Computed values

When a surface O atom (bonded to H and 2 Al, and to Zr of the adsorbate; level with the adsorbate-free surface's top heavy atom) beside the adsorbed product of the step O-H* + O-ZrCl3* → (O)2ZrCl2* + HCl (earlier: ZrCl4 binds at O-H and loses Cl as HCl) on hydroxylated α-Al2O3(0001) surface with 15.3 bridging OH groups per nm² (at a coverage of 0.73/nm²) is calculated with r2SCAN+rVV10 (remark: the product may have lower forms), the d_O-H is 0.97 Å, the shortest O–Al bond is 1.82 Å, the maximum O–Al bond length is 1.93 Å and the interatomic distance of the O-Zr bond (substrate to adsorbate) is 2.54 Å.
We ran r2SCAN+rVV10 on an O atom (in C5H8O2; bonded to H and C) of reacted acetylacetone (enol) (turned into C6H11O2 (with CH3 from the slab, on Si)) on amorphous SiO2 bearing 4.1 silicon-bound CH3 groups per square nanometer (at a coverage of 0.69/nm²) (remark: one small patch, and a learned potential made the glass; other products may be lower) and found that its d_O-H is 0.97 Å, its d_O-C is 1.40 Å and its Δz above the uppermost heavy atom of the adsorbate-free surface is 2.7 Å.
When a surface O atom (bonded to H and 2 Hf; 0.1 Å above the adsorbate-free surface's top heavy atom) beside reacted EtSH (split into C2H5S (on Hf) and H (on O)) on clean monoclinic HfO2(001) slab (at a coverage of 0.95/nm²) is calculated with r2SCAN+rVV10 (remark: the surface is metastable, as it has a lower form; other products may be lower), the d_O-H is 0.97 Å, the shortest O–Hf bond is 2.05 Å and the maximum O–Hf bond length is 2.42 Å.
We ran r2SCAN+rVV10 on a surface O atom (bonded to H and In, and to Al of the adsorbate; donating an H bond to O; 0.2 Å above the adsorbate-free surface's top heavy atom) beside reacted AlMe3 (split into C2H6Al (on O) and CH3 (on Ga)) on amorphous InGaZnO4 with 6.9 OH per nm² (coverage 0.86 per nm²) (remark: one small patch, and a learned potential made the glass; the surface is metastable, as it has a lower form; other products may be lower) and found that its d_O-H is 0.97 Å, its d_O-In is 2.14 Å, its interatomic distance of the O-Al bond (substrate to adsorbate) is 1.86 Å and its H···O distance as donor D in D–H···O is 2.24 Å.